Within DFT-r2SCAN, the (110) surface of LiZnBeAlS4 in I-4 is found to have an E_surf of 0.6 J m-2.

Within DFT-r2SCAN, the (01-12) face of Al2Ti4N3 in P-3m1 is found to have an E_surf of 1.6 J m-2.

Within DFT-PBEsol, the (0001) face of La3Mg3Ni2Ag in P-62m (without spin polarization) is found to have an E_surf of 1.0 J m-2.

The (31-2) face of Ca11Al14O32 in C2 was studied in DFT-r2SCAN (remark: may be polar), where its E_surf equals 1.3 J m-2.

The (0001) face of InGaTe2 in R3m was studied in DFT-r2SCAN, where its E_surf equals 0.0 J m-2.

Within DFT-r2SCAN, the (10-10) surface of TbMgPd in P-62m is found to have an E_surf of 1.1 J m-2.

The (120) face of CuAl2PN4 in Pmn2_1 was studied in DFT-r2SCAN, where its E_surf equals 2.0 J m-2.

Within DFT-r2SCAN, the (102) surface of Fe3Rh2Al in P4/mmm is found to have an E_surf of 2.5 J m-2.

The (11-2) face of AgHgCdTe3 in P-1 was studied in r2SCAN+rVV10, where its E_surf equals 0.3 J m-2.

Within DFT-r2SCAN, the (01-12) face of Pd3B2 in R-3c is found to have an E_surf of 1.3 J m-2.

Within DFT-r2SCAN, the (110) face of CaLu2O4 in P4_122 (remark: perhaps lowered by a distortion) is found to have an E_surf of 1.3 J m-2.

The (31-1) face of ZnSnSbP in Cc was studied in r2SCAN+rVV10, where its E_surf equals 0.8 J m-2.

Within DFT-r2SCAN, the (0001) surface of Ti7V2Sn2C6N2 in P-3m1 is found to have an E_surf of 0.2 J m-2.

The (211) surface of Ba4Sb2Te in I-42d was studied in DFT-r2SCAN (remark: perhaps lowered by a distortion), where its E_surf equals 0.5 J m-2.

The (11-21) surface of Ba3Th3MoSb2 in P-62m was studied in DFT-PBEsol, where its E_surf equals 0.7 J m-2.

Within DFT-r2SCAN, the (101) face of ZrInAl2 in I4/mmm is found to have an E_surf of 1.4 J m-2.